DFT results

Compound & Symmetry & Case & Theory & Remark & Result \\
\hline
gallium phosphide (GaP) & - & Zr incorporated on the Ga sublattice, q = +1, defect density 1×10²⁰ cm⁻³, without phonon-carrier scattering & HSE06 (partly with r²SCAN force constants) + T-matrix and Boltzmann transport & the same calculation in r2SCAN missed its lab check on dopants that give free carriers; the defect's scattering is probably a little low; from a small supercell, whose images affect the defect strongly & average phonon-defect scattering rate at 0.5 THz due to force-constant changes only 0.034 ns⁻¹; average phonon-defect scattering rate at 1 THz due to force-constant changes only 0.62 ns⁻¹; average phonon-defect scattering rate at 1.5 THz due to force-constant changes only 4.2 ns⁻¹; average phonon-defect scattering rate at 2 THz due to force-constant changes only 22 ns⁻¹; average phonon-defect scattering rate at 3 THz due to force-constant changes only 81 ns⁻¹ \\
amorphous InGaZnO4 of low density (5.53 g/cm³) & - & O atom (bonded to 1 Ga and 2 Zn; 3.69 Å from the defect) at an O vacancy (charge 0; the missing O was bonded to 2 Ga and 2 Zn; nearest metals Ga at 1.2 Å, Zn at 1.8 Å, Zn at 1.9 Å, Ga at 2.6 Å and Ga at 2.9 Å) & HSE06 on r²SCAN geometries & such values missed their lab check; a learned potential made the glass & C_Q(¹⁷O) 5.30 MHz \\
the reaction Ir(Me-amd)(CO)2(g) + 1/4 O2(g) → Ir(s) + CH3NC(CH3)NCH2(g) + 2 CO(g) + 1/2 H2O(g) & - & Me-amd: N,N'-dimethylacetamidinate & ωB97M-V with measured sublimation enthalpies & this method missed its lab check & enthalpy change of the reaction at 298 K 0.46 eV \\
amorphous indium gallium zinc oxide with an atomic ratio of In:Ga:Zn = 1:3:2 & - & O atom (bonded to 2 Ga and 2 Zn; 3.20 Å from the defect) at an O vacancy holding one H (charge +1; as H on metal; the missing O was bonded to 3 Ga and 1 Zn; nearest metals Ga at 1.8 Å, Ga at 2.2 Å, Ga at 2.3 Å, Zn at 2.3 Å and Ga at 2.9 Å) & r2SCAN & such values missed their lab check; a learned potential made the glass & C_Q(¹⁷O) -2.00 MHz; EFG tensor asymmetry 0.47 \\
reaction ScCp3* + H* → ScCp2* + CpH* on Al/Sc-terminated Al3Sc(111) & - & - & RPBE//rev-vdW-DF2 & this method puts whole depositions too far uphill & reaction energy for separately adsorbed reactants and products 0.59 eV \\
fluorite-type PtAl2 & Fm-3m & (110) top surface, current along [1-10], single crystal with fully diffuse surfaces & r²SCAN + a Boltzmann size-effect model & not checked against measurements; its bulk resistivity comes from a calculation that missed its lab check & ρ$_{film}$ (5 nm, 295 K) 12.0 μΩ-cm; ρ$_{film}$ (10 nm, 295 K) 9.51 μΩ-cm; ρ$_{film}$ (20 nm, 295 K) 8.11 μΩ-cm \\
freestanding (101)-oriented Hf$_{0.5}$Zr$_{0.5}$O$_2$ thin film 8 cation layers thick, cut from the ferroelectric orthorhombic Pca2_1 phase & - & polar axis c, Hf and Zr in alternate planes, at -1.5% biaxial strain, bare, faces named by its polarization as cut & HSE06 on r²SCAN+rVV10 geometries & not checked against measurements; the film left that phase as it relaxed, and what it became depends on the search; the k-mesh can miss a band edge & IP of the P+ surface 7.33 eV; ionisation potential at the negatively polarised face 7.13 eV; E$_{vac}$ − E$_{CBM}$ at the positive polar face 2.32 eV; electron affinity E$_{vac}$ − E$_C$ on the side with negative bound polarization charge 2.12 eV; calculated bandgap energy (counting any surface states) 5.0 eV \\
gaseous SiF4 & - & name: silicon tetrafluoride & CCSD(T)//ωB97X-D3(BJ) & the ion is at best metastable & AEA -0.51 eV \\
aqueous cleavage of the Si-O bond of SiF3-OSO2OH (a cluster model of SiO2 in sulfuric acid) by HF with H3O⁺ & - & 3 more waters included explicitly, 1 mol dm⁻³ etchant with its components already associated, proceeds associatively & B3LYP-D4/C-PCM & this method missed its lab check & Gibbs free energy rise ΔG (25 °C, between the two barrier-defining points of ωB97M-V) 23.3 kJ mol⁻¹ \\
clean molybdenum (110) surface & - & ordered monolayer of the sulfonic acid C4H10O3S (R-SO3H → RSO3* + ½ H2, R = butyl), areal density 4.77 nm⁻², 1-molecule supercell & BEEF-vdW on rev-vdW-DF2 geometries & this kind of calculation missed its lab check; such changes were mostly too negative & work function shift relative to the uncoated surface -2.91 eV \\
short-circuited Pt(111)/wurtzite AlN(0001)/Pt(111) capacitor & - & 6 cation planes thick, fcc Pt strained to fit the film, abrupt single-domain model, at the interface that the polarization points toward & r²SCAN+rVV10 & not checked against measurements; an electrode reconstructed & interplanar distance from the film's interfacial cation layer to the nearest electrode plane 2.36 Å; corrugation of the electrode plane nearest the film 0.13 Å; Bader charge per unit area of the electrode half nearer the interface -6.89 e/nm²; mean Bader charge on the outermost nitrogen atoms of the film -2.36 e; max. height of film N above the film's terminating cation layer -0.62 Å \\
β-Si3N4(0001) with 6.0 OH and 6.0 NH per nm², carrying the product of O-H* + MoO2(acac)2 → O-MoO2(acac)* + Hacac & - & H2 adsorbed, 1.50 nm² supercell, gas pressure 10 Pa & transition-state theory on optB88-vdW//r²SCAN+rVV10 & not checked against measurements; the slab has a lower form & log10 of the fractional coverage of physisorbed or chemisorbed intact molecules in equilibrium with the gas at 250 °C, not counting reactions -7.4 \\
pristine W(110) surface & - & reaction Ru(dmbd)(CO)3 → Ru(dmbd)(CO)2* + CO* (dissociative adsorption; dmbd = 2,3-dimethylbutadiene), in-plane supercell area 1.13 nm² & transition-state theory on r²SCAN+rVV10 & this method missed its lab check on barriers & log10[k(100 °C)/s⁻¹], starting from the adsorbed state 3.6; log10[k(200 °C)/s⁻¹], starting from the adsorbed state 5.6; log10[k(300 °C)/s⁻¹], starting from the adsorbed state 6.9; log10[k(400 °C)/s⁻¹], starting from the adsorbed state 7.8 \\
gaseous SeHBr & - & name: bromohydridoselenium & ωB97X-D3(BJ) & - & Se–H interatomic distance 1.465 Å; Se–Br interatomic distance 2.303 Å; Br–Se–H valence angle 94 degrees \\
α-quartz silica & - & O vacancy, spin state with total moment 0 μB for defect charge 0 and 1 μB for defect charge -1 & DD-r²SCAN & the same atoms are lower as another defect & generalised configuration coordinate offset ΔQ between the 0 and -1 charge states 4.57 amu^½ Å; maximum ionic displacement between the 0 and -1 charge states 0.51 Å \\
Si(100)-(2×1), with one H on each dimer atom & - & reaction Si-H* + Si(nPr)(OMe)3 → Si-OMe* + SiH(nPr)(OMe)2 (Si(nPr)(OMe)3 = trimethoxy(propyl)silane), 1.18 nm² cell & r²SCAN+rVV10 & - & length of the new Si-O bond in the product 1.65 Å \\